Calculated properties

Calculations on a substitutional phosphorus impurity at the aluminum site in α-aluminum(III) oxide (R-3c) (charge -2, atom: O with 3 Al at 1.83 to 1.92 Å and 1 P at 1.94 Å, 1.9 Å from the defect) with r²SCAN yield a ground-state Bader charge of O of -1.57 e and a Bader charge difference Δq of O (defective minus pristine crystal) of 0.10 e. Calculations on a surface O atom (bonded to 2 Hf, and to C of the adsorbate; level with the adsorbate-free surface's top heavy atom) beside intact adsorbed acetic acid on clean (001)-oriented monoclinic HfO<sub>2</sub> surface (coverage 0.95 × 10¹⁴ cm⁻²) with r2SCAN on r2SCAN+rVV10 geometries (remark: the surface is metastable, as it has a lower form; at best metastable, as a reacted form is lower; a bond of the surface opens) yield a ground-state Bader charge of O of -1.26 e and a Bader charge of O with the core hole (hole charge included) of -0.75 e. Calculations on an O atom (in O2; bonded to O, and to C of the surface; accepting an H bond from O) of reacted O2 (turned into CH3O2 (with CH3 from the slab, on Si)) on α-cristobalite SiO2(101) with 2.4 OSiMe3 and 2.4 OH per nm² (coverage 0.61 per nm²) with r2SCAN on r2SCAN+rVV10 geometries (remark: one of several forms of this termination; other products may be lower; less sure, as electrons probably drifted into a level that the hole pulls down) yield a Bader charge of O with the core hole (hole charge included) of -0.36 e and a ΔN<sub>Bader</sub> of the adsorbate (core-hole state minus ground state, overestimates charge transfer) of 0.47. With r2SCAN on r2SCAN+rVV10 geometries, we obtain for an O atom (bonded to 2 C) of gaseous dimethyl ether (Me2O) (in the isolated-molecule limit) a ground-state Bader charge of O of -1.14 e and a Bader charge of O with the core hole (hole charge included) of -0.63 e. With r2SCAN on r2SCAN+rVV10 geometries, we obtain for an O atom (bonded to C, and to Ti of the surface) of intact adsorbed tBuCOOH on pristine TiN(100) (coverage 0.86 × 10¹⁴ cm⁻²) (remark: at best metastable, as a reacted form is lower; the hole is probably overscreened in this small cell) a Bader charge of O with the core hole (hole charge included) of -0.74 e and a ΔN<sub>Bader</sub> of the adsorbate (core-hole state minus ground state, overestimates charge transfer) of 0.54. With r²SCAN, we obtain for a substitutional germanium impurity at the magnesium site in rock salt magnesium monoxide (charge 0, atom: O with 5 Mg at 2.02 to 2.13 Å and 1 Ge at 2.23 Å, 2.2 Å from the defect) a ground-state Bader charge of O of -1.60 e and a Bader charge difference Δq of O (defective minus pristine crystal) of 0.07 e. Calculations on a substitutional zinc impurity at the gallium site in beta-gallium sesquioxide (charge -1, on the Ga site with 6 O at 1.94 to 2.07 Å, atom: O with 2 Ga at 1.81 to 1.90 Å and 1 Zn at 2.03 Å, 2.0 Å from the defect) with r²SCAN yield a ground-state Bader charge of O of -1.29 e and a Bader charge difference Δq of O (defective minus pristine crystal) of 0.01 e. Calculations on a surface O atom (bonded to H and 2 La, and to Hf of the adsorbate; level with the adsorbate-free surface's top heavy atom) beside the adsorbed product of the step O-H* + O-Hf(NEtMe)3* → (O)2Hf(NEtMe)2* + HNEtMe (earlier: Hf(NEtMe)4 binds at O-H and loses NEtMe as HNEtMe) on hydroxylated hexagonal La2O3(0001), with 10.0 OH per nm² (coverage 0.83 per nm²) with r2SCAN on r2SCAN+rVV10 geometries (remark: one of several forms of this termination; the surface is metastable, as it has a lower form; the product may have lower forms) yield a ground-state Bader charge of O of -1.35 e. With r2SCAN on r2SCAN+rVV10 geometries, we obtain for a surface O atom (bonded to 2 H and Zr; donating an H bond to S; 0.5 Å above the adsorbate-free surface's top heavy atom) beside reacted HexSH (split into C6H13S (on Zr) and H (on O)) on surface-hydroxylated m-ZrO<sub>2</sub>(-111) (4.5 OH_br/nm²) (coverage 0.75 × 10¹⁴ cm⁻²) (remark: other products may be lower) a ground-state Bader charge of O of -1.31 e and a Bader charge of O with the core hole (hole charge included) of -0.82 e. Calculations on an oxygen self-interstitial in hafnium zirconate (Pc) (ferroelectric orthorhombic phase with alternating (001) planes of Hf and Zr, q = 0, at the O site neighboring 2 Zr at 2.04–2.16 Å and 1 Hf at 2.13 Å) with r²SCAN yield a Q_O (Bader, single atom at r = 0.0 Å from the defect centre) of -0.70 e, a Q_O (Bader, single atom at r = 1.5 Å from the defect centre) of -0.71 e, a Q_Hf (Bader, single atom at r = 2.1 Å from the defect centre) of 2.64 e, a Q_Zr (Bader, single atom at r = 2.2 Å from the defect centre) of 2.66 e, a ⟨q<sub>Bader</sub>⟩ over 3 O atoms at 2.5 Å from the defect centre of -1.31 e and a ⟨q<sub>Bader</sub>⟩ over 2 O atoms at 2.7 Å from the defect centre of -1.33 e. Calculations on a defect pair of a substitutional aluminum impurity at the gallium site and a hydrogen interstitial in indium gallium zinc oxide (P2/m) (Ga/Zn row ordering, q = +1) with r²SCAN yield a Q_O (Bader, single atom at r = 1.0 Å from the defect centre) of -1.41 e, a Q_O (Bader, single atom at r = 1.7 Å from the defect centre) of -1.42 e, a ⟨q<sub>Bader</sub>⟩ over 2 O atoms at 2.5 Å from the defect centre of -1.44 e, a Q_O (Bader, single atom at r = 2.6 Å from the defect centre) of -1.37 e, a ⟨q<sub>Bader</sub>⟩ over 2 Zn atoms at 2.7 Å from the defect centre of 1.33 e and a ⟨q<sub>Bader</sub>⟩ over 2 O atoms at 3.0 Å from the defect centre of -1.29 e. With r²SCAN, we obtain for a defect pair of a substitutional nitrogen impurity at the selenium site and a substitutional oxygen impurity at the selenium site in 2H-tungsten(IV) selenide (2H polytype, at the measured lattice, charge -1, atom: O with 3 W at 2.09 Å and 1 N at 2.40 Å, part of the defect) a ground-state Bader charge of O of -1.08 e.